Calculated properties

Calculations on the (112̄0) face of CoNi in P6̄m2 (7.3 Å film) with r²SCAN yield a magnetization M of 1.3 μB per atom. Calculations on the (100) face of LiSnSb in Cmc2₁ (8.5 Å film) with PBEsol yield a mean nearest-neighbor separation of 2.846 Å, a slab thickness between the outermost nuclei of 7.231 Å and a min. internuclear distance of 2.783 Å. Calculations on Ba₂Sr₂Mg₂P₃Cl₃ in Cm with PBEsol yield a ρ of 3.270 g cm⁻³, a mean nearest-neighbor separation of 2.709 Å, a lattice parameter along the a axis of 18.20 Å, a cell parameter along the b axis of 4.281 Å, a lattice parameter c of 9.380 Å and a lattice parameter β (conventional cell) of 104.2 degrees. Calculations on the (010) surface of B4N3P in Cm (6.8 Å film) with HSE06@PBE yield a calculated direct band gap of 3.705 eV.